PET-OMat-S (machine-learned potential) run on monoclinic BiCo₂AsS₂ in P2₁ finished: bulk modulus = 119 GPa
PBEsol+DMFT run on Ti2Co3Ag2 in R3m finished: largest screened d-shell local moment in the paramagnetic phase = 1.773 Bohr magnetons, largest instantaneous d-shell moment m_inst = 1.923 Bohr magnetons
HSE03 run on tetragonal Sn₄Fe in P4/mcc finished: bulk modulus = 67 GPa
r2SCAN+rVV10 run on monoclinic ZrSe₃ (zirconium triselenide) in P2₁/m finished: calculated band gap E_g = 0.68 eV; vs measured: optical gap 1.25 eV (ZrSe3 type)
r2SCAN+rVV10 run on monoclinic C₆H₈Cl₂N₂Pd in P2/c, +2% biaxial strain in the (010) plane finished: electron effective mass m* = 1.73 m_0
PET-MAD-S 1.6 (machine-learned potential) run on orthorhombic Sn₄CSi₃ in Amm2 finished: volume per atom = 24.2 Å³/atom
PBEsol+DMFT run on trigonal Ni₃Pd₂Co₃ in P3m1 finished: largest screened d-shell local moment in the paramagnetic phase = 1.324 Bohr magnetons, largest instantaneous d-shell moment m_inst = 1.789 Bohr magnetons, QP mass enhancement = 2.850
PBE0 run on normal spinel magnesium orthotitanate in Fd3̄m finished: calculated direct band gap = 7.072 eV
DFT-r2SCAN run on GdYO4 in Cm, on the lattice of LuYO4 (remark: doubtful) finished: electron effective mass m* = 1.72 m_0
GLLB-SC run on half-Heusler PbPdZr finished: hole conductivity effective mass (directional harmonic mean) = 0.478 m_0
SevenNet-0 (machine-learned potential) run on NbFe2B4 in Immm (remark: without LO-TO splitting) finished: highest-frequency Γ mode without LO–TO splitting = 654 1/cm
DD-RSH-CAM run on hexagonal MoS₂ (molybdenum disulphide) in P6̄m2, +3% biaxial strain in the (0001) plane, other dimensions held finished: calculated band gap E_g = 1.19 eV